Simulation summary

optB88-vdW gives Bi substituting for Te in Hf2S2SeTe [P3m1] (1 in 4) (remark: doubtful) a density of states within about 0.4 eV of the Fermi level of 0.249 states/eV per atom.
DFT (LDA) predicts that the point defect Al$_{\mathrm{Ni}}$ (site 2 of 2) in IrPtNi$_{2}$Si$_{4}$ [Pm] (1 in 8) has a density of states within about 0.4 eV of the Fermi level of 0.302 states/eV per atom.
DFT (r2SCAN) gives the point defect Co$_{\mathrm{Pd}}$ in pyrite-type PdSe$_{2}$ (12.5% Co) a density of states within about 0.4 eV of the Fermi level of 0.572 states/eV per atom.
DFT (PBE) gives Ag substituting for Ni in Ru2Ni [P-3m1] (25% Ag) a density of states within about 0.4 eV of the Fermi level of 1.207 states/eV per atom.
DFT (PBE) predicts that the point defect Ta$_{\mathrm{Hf}}$ in ordered Hf$_{0.25}$Ti$_{0.75}$ [P4/mmm] (1 in 8) has a density of states within about 0.4 eV of the Fermi level of 1.687 states/eV per atom.
PW91 gives LaCeNi$_{5}$Cu$_{5}$ [Amm2] a density of states within about 0.4 eV of the Fermi level of 0.969 states/eV per atom.
optB86b-vdW gives the point defect Hf$_{\mathrm{W}}$ in WMoCuAl$_{5}$ [P4/mmm] (1 in 4) a density of states within about 0.4 eV of the Fermi level of 0.267 states/eV per atom.
DFT (PBE) predicts that Cl substituting for N (next to 1 Ti and 5 Zr) in HfZr2Ti2N5 [I4/mmm] (10% Cl) has a density of states within about 0.4 eV of the Fermi level of 0.418 states/eV per atom.
DFT (PBEsol) gives KNaVF$_{6}$ [F$\bar{4}$3m] (remark: doubtful) a density of states within about 0.4 eV of the Fermi level of 0.424 states/eV per atom and a spin polarisation near the Fermi level of 99.93 %.
revPBE gives C substituting for N in delta′-Ti2N [I41/amd] (25% C) a density of states within about 0.4 eV of the Fermi level of 0.504 states/eV per atom.
WC gives ilmenite-type MnCoO$_{3}$ (remark: not the ground state) a density of states within about 0.4 eV of the Fermi level of 0.588 states/eV per atom, a spin polarisation near the Fermi level of -66.02 % and a largest spin moment on one atom of 2.508 μB.
rev-vdW-DF2 gives the point defect Ti$_{\mathrm{Nb}}$[0] in ordered TiTa$_{0.5}$Nb$_{0.5}$C$_{2}$ [R3m] (32-atom cell) a density of states within about 0.4 eV of the Fermi level of 0.292 states/eV per atom.